Computed values

## As$_2$GaIn$_4$Sb$_3$ (space group Cm), zinc on the indium site (ZnIn) (site 3 of 4), 1 of 12 replaced
r2SCAN+rVV10+SOC results
remark: doubtful: it includes the strain energy of another functional's geometry
substitution energy: 0.36 eV

## Bi$_2$LuPt$_2$Sc (space group R3m), gold on the platinum site (AuPt) (next to 4 Bi, 3 Lu and 1 Sc), 1 of 8 replaced
DFT-PBE results
substitution energy: 1.32 eV